PBEsol on r²SCAN+rVV10 geometries run on a shorted capacitor of wurtzite Ga0.67Sc0.33N (0001) between Ag(111) electrodes, 8 cation planes thick, ordered alloy with zigzag chains of the rarer cation, fcc Ag strained to fit the film, abrupt single-domain model (remark: the same calculation in r2SCAN+rVV10 missed its lab check; includes any change in the interface's bonding) finished: change in electron Schottky barrier height on polarization reversal (P away from minus toward the electrode) = 0.71 eV